formula; symmetry; system; method; remark; result
O-doped wurtzite Al0.75Sc0.25N with O on 6.25% of anion sites and charge-compensating vacancies on 2.08% of cation sites; -; (0001) monodomain film, in-plane biaxial strain -1%, a single quasi-random Al35Sc12N45O3 configuration; DFT (PBEsol); not checked against measurements; "piezoelectric constant e33 1.89 C/m²; piezoelectric constant e31 -0.72 C/m²; piezoelectric constant e15 -0.34 C/m²; piezoelectric constant e31,f of a clamped film -1.63 C/m²"
gaseous Ta(NtBu)(OH)3; -; -; PBE0-D3(BJ); -; "dipole moment 2.48 D; HOMO energy -7.17 eV; calculated HOMO-LUMO gap 6.60 eV; zero-point energy 436.6 kJ/mol; standard entropy at 298 K 465 J/(mol K); harmonic wavenumber of the strongest infrared band 3960 cm-1"
an O vacancy near the interface of Al2O3 on 4H-SiC(0001); -; 4.8 Å into the amorphous Al2O3 from interface 1, the Si face, (0001), of 4H-SiC against Al2O3, at a site bonded to 4 Al, Fermi level at the VBM of 4H-SiC, against O2 molecules; HSE06 hybrid DFT; "one site in one model; not checked against measurements"; "formation energy (charge +1) 5.18 eV; formation energy (charge 0) 6.61 eV"
underdense amorphous InGaZnO4 of density 4.75 g/cm³; -; "H atom (neighbours In at 2.30 Å (which has 5 O); nearest O at 2.24 and 2.29 Å) with the most spin in its sphere at interstitial H (charge 0; as H on metal; nearest metals In at 2.3 Å, In at 2.5 Å, In at 2.6 Å, Ga at 2.7 Å and In at 2.8 Å)"; HSE06 on r2SCAN geometries; "a learned potential made the glass; the structure isn't a minimum in HSE06; this form is never the stable one in HSE06"; net s spin on the atom (in its PAW sphere) 0.311 electrons
H2O adsorbate on the clean (110) surface of molybdenum; -; adsorbed as the whole molecule, 0.89 per square nanometre; RPBE; "the same calculation in r2SCAN+rVV10 missed its lab check; at best metastable, as a reacted form is lower in r2SCAN+rVV10"; adsorption energy (negative if bound) -0.31 eV
Ge-Si bond breaking by F⁻(aq) in SiGe modeled as a Ge(GeH3)(SiH3)(OH)-SiH3 cluster; -; 3 additional explicit water molecules, 1 M etchant, direct pathway without adduct formation; LC-ωPBE-D3(BJ)/SMD//B3LYP-D4; "this method missed its lab check; no saddle was found, so a constrained structure stands in for it"; Gibbs energy of the first transition state relative to the separated reactants (Ge-F forms and Ge-Si breaks, 25 °C) 162.1 kJ/mol
bare Ru(0001); -; "HfCl4 adsorbed on a full inhibitor layer of 3-hexyne (bound by hexyne → C6H9* + ½ H2; 3.2 per nm²), less one molecule per cell,, 1.57 nm² cell"; transition-state theory on r2SCAN+rVV10; "not checked against measurements; it binds more strongly between the inhibitors; rates may be too high at low temperature; with estimated vibrations"; log10 of the rate constant of molecular desorption in s⁻¹ (150 °C) 12.6
reaction [Si(H3SiO4)(OH)3] + H4SiO4 ⇌ [Si(H3SiO4)2(OH)2] + H2O in aqueous solution; -; ligand, in any protonation state: silicate; PBE0-D3(BJ)/SMD//B3LYP-D4 with no outer waters; not checked against measurements, and ωB97M-V/SMD's mean absolute error on binding constants is 8.1 log units; log10 of the equilibrium constant at 25 °C 1.6
amorphous InGaZnO_x (In/Ga/Zn molar ratio 2/1/1); -; "O atom (bonded to 1 In, 1 Ga and 2 Zn; 3.35 Å from the defect) at an O vacancy holding two H (charge +2; as one H on metal and a hydroxyl; the missing O was bonded to 1 In, 1 Ga and 1 Zn; nearest metals Ga at 1.8 Å, Zn at 2.1 Å, In at 2.1 Å, Ga at 3.0 Å and Zn at 3.6 Å)"; LAK on r2SCAN geometries; "such values missed their lab check; a learned potential made the glass; includes a lasting rearrangement of the glass"; quadrupole coupling C_Q of ¹⁷O 1.57 MHz
monoclinic hafnium dioxide; P2_1/c, no. 14; lead substitutional on hafnium (Pb_Hf), overall spin moment 1 μB when the defect charge is -1, 0 μB when it is -2; HSE06 hybrid DFT; "one charge is never the lowest (negative U); such values missed their lab check"; emission width at 0 K (electron capture at charge -1) 0.58 eV
a-SiO2 (4.1 Si-CH3/nm²); -; F atom (bonded to Si of the surface) of reacted XeF2 (split into Xe (with no bond to the surface), CH3F (with CH3 from the slab, with no bond to the surface) and F (on Si)), adsorbate coverage of 0.69 per nm²; HSE06 ΔSCF on r2SCAN+rVV10 geometries; "not checked against measurements; one small patch, and a learned potential made the glass; other products may be lower"; core-level F 1s binding-energy shift (relative to F bonded to Xe in gaseous XeF2) 0.31 eV
gaseous ZrCl4(PH3); -; name: tetrachloro(phosphine)zirconium; binary-encounter-Bethe (BEB) theory on Hartree-Fock orbitals with an ωB97M-V threshold; "not checked against measurements; Hartree-Fock's electronic state may differ from DFT's"; "electron-impact ionization rate coefficient (Maxwellian electrons, kT = 2 eV) 2.9e-16 m³/s; electron-impact ionization rate coefficient (Maxwellian electrons, kT = 3 eV) 3.1e-15 m³/s; electron-impact ionization rate coefficient (Maxwellian electrons, kT = 5 eV) 2.4e-14 m³/s; electron-impact ionization rate coefficient (Maxwellian electrons, kT = 10 eV) 1.3e-13 m³/s"